Relaxed structures from a DFT study of interstitial Li at the As core of the Lomer edge dislocation in GaAs (F-43m)

They can include metastable forms and reference structures, such as a clean host or a free molecule. Learned potentials proposed many of the starting structures, and made any amorphous part.

The defect in the dipole's cell (As280Ga280Li, charge -2, net moment 1 μB), relaxed in r2SCAN:
561
Lattice="19.9079 -20.1493 -2.0116 19.9108 20.1493 1.9971 0 0 16.0337" pbc="T T T"
Ga 19.962 -17.995 -0.01
As 22.053 -16.559 -0.011
As 18.098 -16.486 -0.008
Ga 24.439 -12.282 -0.011
Ga 20.452 -12.239 -0.009
Ga 16.548 -12.14 -0.008
Ga 12.63 -11.982 -0.006
As 26.512 -10.889 -0.012
As 18.535 -10.752 -0.008
As 22.462 -10.805 -0.009
As 10.614 -10.675 -0.006
As 14.637 -10.68 -0.007
Ga 8.631 -6.676 -0.005
Ga 12.597 -6.675 -0.007
Ga 16.499 -6.563 -0.008
Ga 20.373 -6.472 -0.01
Ga 24.399 -6.46 -0.01
Ga 28.535 -6.39 -0.037
Ga 32.513 -6.39 -0.038
As 10.614 -5.364 -0.005
As 6.726 -5.224 -0.005
As 14.503 -5.225 -0.007
As 18.354 -5.036 -0.008
As 22.32 -5.026 -0.009
As 26.376 -4.984 -0.007
As 34.672 -4.984 -0.013
As 30.524 -4.912 0.036
Ga 9.398 -1.239 -0.006
Ga 11.831 -1.239 -0.005
Ga 5.559 -0.82 -0.004
Ga 15.67 -0.819 -0.008
Ga 1.554 -0.736 -0.003
Ga 19.675 -0.736 -0.01
Ga 23.698 -0.696 -0.012
Ga 37.35 -0.695 -0.021
Ga 27.681 -0.605 -0.009
Ga 33.366 -0.602 -0.012
As 19.574 -19.393 1.996
Ga 18.308 -15.079 1.999
Ga 22.266 -15.137 1.994
As 20.342 -13.659 1.996
As 24.35 -13.736 1.993
As 16.478 -13.517 1.996
Ga 18.535 -9.357 1.996
Ga 22.468 -9.357 1.994
Ga 26.52 -9.391 1.992
Ga 30.524 -9.393 1.992
Ga 10.614 -9.333 1.999
Ga 14.627 -9.333 1.997
As 8.604 -8.018 2
As 12.623 -8.018 1.998
As 16.579 -7.933 1.997
As 20.474 -7.898 1.995
As 24.474 -7.926 1.993
As 28.51 -7.88 1.992
Ga 10.614 -4.031 1.999
Ga 6.847 -3.863 2
Ga 14.383 -3.863 1.998
Ga 18.148 -3.623 1.996
Ga 22.099 -3.593 1.994
Ga 26.155 -3.52 1.994
Ga 34.895 -3.521 1.99
Li 30.53 -3.389 1.991
As 8.793 -2.513 1.999
As 12.437 -2.514 1.999
As 5.128 -2.211 2.001
As 16.101 -2.211 1.997
As 20.025 -2.141 1.995
As 24.007 -2.11 1.996
As 37.042 -2.109 1.988
As 28.083 -1.967 1.993
As 32.969 -1.967 1.99
Ga 30.523 -0.536 1.992
Ga 8.188 1.912 2
Ga 13.042 1.912 1.998
Ga 4.063 2.104 2.002
Ga 17.167 2.104 1.996
Ga 21.176 2.153 1.996
Ga 25.089 2.233 1.993
Ga 35.96 2.232 1.99
Ga 28.789 2.677 1.994
Ga 32.257 2.676 1.989
As 10.615 3.107 1.999
As 6.247 3.47 2.001
As 14.983 3.469 1.998
As 19.085 3.59 1.998
As 23.039 3.664 1.995
As 26.763 3.933 1.993
As 34.284 3.931 1.99
As 30.523 4.276 1.992
Ga 8.604 7.72 1.998
Ga 12.628 7.72 1.998
Ga 16.7 7.866 1.998
Ga 20.687 7.911 1.995
Ga 24.589 8.01 1.994
Ga 28.509 8.168 1.992
As 10.616 9.239 2
As 14.628 9.26 1.999
As 18.677 9.344 1.997
As 22.603 9.399 1.995
As 26.501 9.47 1.993
Ga 24.64 13.587 1.993
Ga 16.741 13.689 1.998
Ga 20.766 13.677 1.995
As 18.819 15.124 1.998
As 22.784 15.113 1.995
As 30.524 -4.912 3.947
Ga 19.96 -17.997 4.002
As 22.052 -16.56 3.998
As 18.096 -16.488 4.005
Ga 24.439 -12.282 3.997
Ga 20.452 -12.238 4.001
Ga 16.548 -12.14 4.001
Ga 12.63 -11.98 4.003
As 26.512 -10.889 3.995
As 18.535 -10.751 4
As 22.462 -10.804 3.999
As 10.614 -10.675 4.003
As 14.638 -10.678 4.002
Ga 8.631 -6.675 4.004
Ga 12.598 -6.675 4.002
Ga 16.499 -6.563 4.001
Ga 20.374 -6.472 3.999
Ga 24.399 -6.46 3.996
Ga 28.535 -6.39 4.021
Ga 32.513 -6.39 4.02
As 10.614 -5.364 4.003
As 6.726 -5.224 4.004
As 14.503 -5.225 4.002
As 18.355 -5.036 4
As 22.32 -5.026 3.997
As 26.376 -4.984 3.995
As 34.672 -4.984 3.991
Ga 9.398 -1.239 4.003
Ga 11.832 -1.239 4.003
Ga 5.559 -0.82 4.006
Ga 15.67 -0.819 4.002
Ga 1.554 -0.736 4.008
Ga 19.676 -0.736 4.001
Ga 23.699 -0.696 4.004
Ga 37.351 -0.695 3.996
Ga 27.68 -0.605 3.995
Ga 33.367 -0.603 3.993
As 7.754 0.531 4.005
As 13.475 0.531 4.002
As 3.688 0.701 4.007
As 17.541 0.701 4
As 21.565 0.755 4.002
As 25.556 0.866 4.01
As 35.494 0.866 4.006
As 29.258 1.346 4.026
As 31.783 1.341 4.018
Ga 10.615 4.636 4.003
Ga 6.409 4.914 4.005
Ga 14.822 4.913 4.002
Ga 18.873 5.012 4.002
Ga 22.83 5.071 4.002
Ga 26.674 5.306 3.999
Ga 34.374 5.304 3.995
Ga 30.524 5.572 3.999
As 8.584 6.213 4.004
As 12.647 6.213 4.003
As 16.788 6.412 4.002
As 20.797 6.491 4.001
As 24.658 6.634 3.999
As 28.514 6.835 3.998
As 32.534 6.835 3.996
Ga 14.62 10.758 4.003
Ga 18.671 10.792 4
Ga 22.604 10.793 3.999
Ga 26.511 10.816 3.997
As 16.665 12.223 4.001
As 24.56 12.217 3.998
As 12.629 12.269 4.003
As 20.664 12.252 4
Ga 22.992 16.527 3.999
Ga 19.041 16.557 4
As 21.115 18.009 3.999
Ga 30.525 -3.475 5.939
As 19.557 -19.399 6.003
Ga 18.309 -15.079 6.009
Ga 22.265 -15.138 6.003
As 20.342 -13.659 6.005
As 24.35 -13.738 6.001
As 16.481 -13.514 6.007
Ga 18.535 -9.356 6.004
Ga 22.466 -9.358 6.003
Ga 26.504 -9.408 6.007
Ga 10.614 -9.331 6.007
Ga 14.628 -9.331 6.005
As 8.604 -8.017 6.008
As 12.623 -8.016 6.006
As 16.579 -7.932 6.005
As 20.474 -7.897 6.004
As 24.472 -7.928 6.001
As 28.498 -7.906 6.008
Ga 10.614 -4.031 6.007
Ga 6.843 -3.862 6.008
Ga 14.387 -3.863 6.006
Ga 18.159 -3.622 6.004
Ga 22.129 -3.592 6
Ga 26.227 -3.518 5.989
Ga 34.822 -3.517 5.985
As 8.791 -2.514 6.007
As 12.438 -2.515 6.008
As 5.121 -2.212 6.009
As 16.108 -2.212 6.005
As 20.043 -2.142 6.003
As 24.051 -2.116 6.004
As 36.997 -2.115 5.995
As 28.209 -2.017 5.976
As 32.839 -2.016 5.974
Ga 8.188 1.912 6.009
Ga 13.043 1.912 6.007
Ga 4.062 2.103 6.012
Ga 17.168 2.103 6.005
Ga 21.178 2.152 6.008
Ga 25.093 2.229 6.021
Ga 35.957 2.229 6.017
Ga 28.778 2.689 6.033
Ga 32.265 2.685 6.026
As 10.615 3.106 6.007
As 6.246 3.469 6.009
As 14.984 3.469 6.006
As 19.086 3.589 6.007
As 23.042 3.661 6.008
As 26.755 3.942 6.009
As 34.29 3.938 6.004
As 30.523 4.277 6.006
Ga 8.604 7.721 6.009
Ga 12.628 7.721 6.008
Ga 16.7 7.867 6.007
Ga 20.687 7.912 6.005
Ga 24.59 8.011 6.004
Ga 28.508 8.169 6.002
As 10.616 9.239 6.006
As 14.627 9.26 6.007
As 18.676 9.345 6.004
As 22.603 9.399 6.003
As 26.5 9.471 6.002
Ga 24.64 13.587 6.002
Ga 16.741 13.689 6.005
Ga 20.765 13.678 6.004
As 18.819 15.124 6.003
As 22.784 15.114 6.002
Ga 19.953 -17.999 8.006
As 22.047 -16.563 8.005
As 18.086 -16.495 8.008
Ga 24.435 -12.288 8.008
Ga 20.453 -12.237 8.008
Ga 16.55 -12.135 8.009
Ga 12.631 -11.975 8.011
As 26.508 -10.898 8.008
As 22.462 -10.805 8.007
As 10.614 -10.671 8.012
As 14.639 -10.675 8.01
As 18.537 -10.749 8.009
Ga 8.63 -6.675 8.012
Ga 12.598 -6.674 8.011
Ga 16.501 -6.562 8.01
Ga 20.375 -6.471 8.008
Ga 24.393 -6.465 8.004
Ga 28.483 -6.396 8.002
Ga 32.566 -6.397 8.001
As 10.614 -5.363 8.011
As 6.725 -5.224 8.013
As 14.504 -5.225 8.011
As 18.357 -5.036 8.009
As 22.324 -5.024 8.006
As 26.367 -4.976 8.001
As 34.681 -4.976 7.996
As 30.524 -4.87 8.013
Ga 9.398 -1.238 8.011
Ga 11.832 -1.239 8.011
Ga 5.553 -0.82 8.014
Ga 15.675 -0.82 8.009
Ga 1.541 -0.738 8.015
Ga 19.688 -0.738 8.008
Ga 23.728 -0.696 8.007
Ga 37.32 -0.696 7.999
Ga 27.8 -0.644 7.987
Ga 33.247 -0.643 7.986
As 7.751 0.529 8.012
As 13.478 0.529 8.01
As 3.68 0.699 8.015
As 17.549 0.699 8.008
As 21.581 0.75 8.009
As 25.609 0.834 8.008
As 35.44 0.834 8.004
As 29.277 1.328 8.012
As 31.768 1.326 8.008
Ga 10.616 4.633 8.012
Ga 6.407 4.912 8.014
Ga 14.823 4.912 8.011
Ga 18.875 5.011 8.011
Ga 22.829 5.07 8.012
Ga 26.67 5.311 8.013
Ga 34.376 5.308 8.008
Ga 30.524 5.578 8.01
As 8.583 6.21 8.012
As 12.647 6.211 8.011
As 16.789 6.411 8.01
As 20.797 6.491 8.009
As 24.655 6.638 8.01
As 28.513 6.838 8.008
As 32.536 6.838 8.006
Ga 10.616 10.741 8.017
Ga 14.636 10.741 8.018
Ga 18.674 10.791 8.009
Ga 22.604 10.794 8.007
Ga 26.511 10.818 8.006
As 12.641 12.243 8.019
As 16.668 12.221 8.009
As 24.56 12.219 8.006
As 20.664 12.253 8.008
Ga 22.98 16.528 8.007
Ga 19.011 16.557 8.007
As 21.097 18.007 8.008
As 19.557 -19.399 10.01
Ga 18.308 -15.08 10.008
Ga 22.262 -15.14 10.009
As 20.341 -13.659 10.01
As 24.346 -13.743 10.009
As 16.481 -13.514 10.01
Ga 18.536 -9.356 10.013
Ga 22.466 -9.359 10.011
Ga 26.505 -9.403 10.009
Ga 10.614 -9.331 10.016
Ga 14.628 -9.331 10.015
As 8.604 -8.016 10.017
As 12.624 -8.016 10.015
As 16.58 -7.931 10.014
As 20.475 -7.896 10.012
As 24.472 -7.926 10.01
As 28.507 -7.889 10.009
Ga 10.614 -4.03 10.016
Ga 6.842 -3.862 10.017
Ga 14.388 -3.862 10.015
Ga 18.164 -3.622 10.013
Ga 22.137 -3.592 10.011
Ga 26.236 -3.526 10.011
Ga 34.813 -3.526 10.006
Ga 30.525 -3.38 10.009
As 8.79 -2.513 10.015
As 12.439 -2.515 10.016
As 5.118 -2.213 10.018
As 16.11 -2.213 10.014
As 20.049 -2.144 10.012
As 24.064 -2.116 10.013
As 36.984 -2.115 10.004
As 28.223 -2.018 10.009
As 32.825 -2.018 10.007
Ga 8.186 1.91 10.017
Ga 13.045 1.91 10.014
Ga 4.058 2.102 10.019
Ga 17.172 2.102 10.012
Ga 21.186 2.15 10.013
Ga 25.107 2.213 10.011
Ga 35.942 2.213 10.006
Ga 28.786 2.67 10.011
Ga 32.259 2.669 10.006
As 10.615 3.103 10.015
As 6.244 3.467 10.016
As 14.987 3.467 10.013
As 19.091 3.586 10.013
As 23.052 3.655 10.011
As 26.764 3.931 10.011
As 34.282 3.929 10.006
As 30.523 4.269 10.008
Ga 8.602 7.713 10.018
Ga 12.629 7.713 10.017
Ga 16.704 7.861 10.017
Ga 20.687 7.912 10.012
Ga 24.587 8.015 10.012
Ga 28.507 8.175 10.009
As 10.615 9.231 10.018
As 14.631 9.251 10.019
As 18.676 9.344 10.013
As 22.601 9.402 10.012
As 26.499 9.474 10.01
Ga 24.639 13.588 10.011
Ga 16.747 13.684 10.012
Ga 20.764 13.678 10.012
As 18.815 15.125 10.012
As 22.782 15.114 10.011
Ga 19.959 -17.997 12.012
As 22.051 -16.561 12.014
As 18.096 -16.488 12.011
Ga 24.434 -12.288 12.011
Ga 20.451 -12.239 12.015
Ga 16.547 -12.14 12.016
Ga 12.63 -11.98 12.017
As 26.507 -10.899 12.009
As 18.534 -10.752 12.016
As 22.461 -10.806 12.015
As 10.614 -10.675 12.019
As 14.637 -10.679 12.018
Ga 8.63 -6.674 12.021
Ga 12.598 -6.674 12.019
Ga 16.501 -6.562 12.018
Ga 20.376 -6.471 12.016
Ga 24.393 -6.465 12.016
Ga 28.483 -6.396 12.016
Ga 32.566 -6.397 12.015
As 10.614 -5.363 12.02
As 6.725 -5.223 12.021
As 14.504 -5.224 12.019
As 18.357 -5.035 12.018
As 22.324 -5.024 12.016
As 26.367 -4.976 12.021
As 34.681 -4.976 12.016
As 30.524 -4.87 12.004
Ga 9.398 -1.238 12.02
Ga 11.832 -1.239 12.02
Ga 5.553 -0.82 12.022
Ga 15.676 -0.82 12.018
Ga 1.541 -0.738 12.023
Ga 19.689 -0.738 12.016
Ga 23.729 -0.697 12.018
Ga 37.321 -0.696 12.009
Ga 27.8 -0.644 12.031
Ga 33.248 -0.643 12.029
As 7.751 0.529 12.021
As 13.478 0.529 12.019
As 3.68 0.699 12.023
As 17.549 0.699 12.016
As 21.581 0.75 12.016
As 25.609 0.834 12.013
As 35.441 0.834 12.008
As 29.277 1.328 12.009
As 31.768 1.326 12.004
Ga 10.616 4.63 12.02
Ga 6.406 4.909 12.021
Ga 14.825 4.908 12.018
Ga 18.877 5.009 12.017
Ga 22.83 5.07 12.011
Ga 26.672 5.309 12.009
Ga 34.377 5.309 12.004
Ga 30.524 5.577 12.007
As 8.582 6.206 12.02
As 12.648 6.206 12.019
As 16.792 6.406 12.018
As 20.798 6.49 12.015
As 24.657 6.636 12.013
As 28.513 6.838 12.01
As 32.536 6.838 12.009
Ga 10.616 10.741 12.02
Ga 14.635 10.746 12.02
Ga 18.673 10.79 12.017
Ga 22.603 10.795 12.017
Ga 26.51 10.818 12.015
As 16.667 12.223 12.018
As 24.559 12.219 12.015
As 12.633 12.259 12.02
As 20.663 12.253 12.017
Ga 22.976 16.528 12.016
Ga 19.002 16.557 12.018
As 21.09 18.006 12.016
As 19.573 -19.394 14.018
Ga 18.308 -15.079 14.018
Ga 22.265 -15.138 14.018
As 20.341 -13.659 14.019
As 24.349 -13.738 14.018
As 16.478 -13.517 14.021
Ga 18.535 -9.357 14.021
Ga 22.465 -9.359 14.019
Ga 26.504 -9.408 14.01
Ga 10.614 -9.333 14.024
Ga 14.627 -9.333 14.022
As 8.604 -8.018 14.025
As 12.623 -8.018 14.023
As 16.578 -7.933 14.022
As 20.474 -7.898 14.02
As 24.471 -7.928 14.019
As 28.498 -7.907 14.01
Ga 10.614 -4.03 14.024
Ga 6.843 -3.862 14.025
Ga 14.386 -3.862 14.023
Ga 18.159 -3.622 14.022
Ga 22.128 -3.592 14.022
Ga 26.227 -3.518 14.032
Ga 34.821 -3.517 14.027
As 8.791 -2.513 14.024
As 12.438 -2.514 14.024
As 5.121 -2.212 14.026
As 16.108 -2.212 14.022
As 20.043 -2.142 14.021
As 24.051 -2.116 14.022
As 36.996 -2.115 14.013
As 28.209 -2.016 14.043
As 32.839 -2.016 14.041
Ga 8.187 1.91 14.025
Ga 13.043 1.91 14.022
Ga 4.061 2.102 14.026
Ga 17.169 2.102 14.02
Ga 21.179 2.151 14.018
Ga 25.093 2.229 14
Ga 35.956 2.229 13.995
Ga 28.781 2.687 13.991
Ga 32.267 2.688 13.983
As 10.615 3.104 14.024
As 6.245 3.467 14.026
As 14.985 3.467 14.023
As 19.087 3.588 14.022
As 23.042 3.661 14.015
As 26.756 3.94 14.013
As 34.292 3.94 14.008
As 30.524 4.277 14.01
Ga 8.602 7.713 14.023
Ga 12.63 7.713 14.022
Ga 16.705 7.86 14.02
Ga 20.688 7.911 14.019
Ga 24.59 8.01 14.019
Ga 28.508 8.169 14.016
As 10.616 9.231 14.022
As 14.632 9.25 14.02
As 18.677 9.343 14.021
As 22.604 9.399 14.02
As 26.5 9.471 14.018
Ga 24.639 13.588 14.019
Ga 16.747 13.684 14.025
Ga 20.764 13.679 14.021
As 18.815 15.126 14.023
As 22.782 15.114 14.02
Ga 30.525 -3.475 14.078
As 7.754 0.531 16.03
As 13.475 0.531 16.027
As 3.688 0.701 16.031
As 17.541 0.701 16.025
As 21.565 0.755 16.024
As 25.556 0.865 16.011
As 35.493 0.866 16.007
As 29.263 1.342 15.999
As 31.787 1.346 15.991
Ga 10.615 4.633 16.028
Ga 6.407 4.912 16.029
Ga 14.823 4.912 16.026
Ga 18.874 5.011 16.026
Ga 22.83 5.07 16.021
Ga 26.674 5.305 16.022
Ga 34.374 5.304 16.018
Ga 30.524 5.572 16.018
As 8.583 6.21 16.029
As 12.647 6.21 16.028
As 16.789 6.411 16.028
As 20.797 6.491 16.024
As 24.659 6.634 16.023
As 28.514 6.835 16.021
As 32.534 6.835 16.019
Ga 10.616 10.74 16.023
Ga 14.636 10.741 16.021
Ga 18.674 10.79 16.026
Ga 22.604 10.793 16.024
Ga 26.511 10.816 16.023
As 12.641 12.242 16.021
As 16.668 12.221 16.027
As 24.561 12.217 16.023
As 20.665 12.252 16.024
Ga 22.98 16.528 16.025
Ga 19.011 16.557 16.028
As 21.096 18.007 16.025
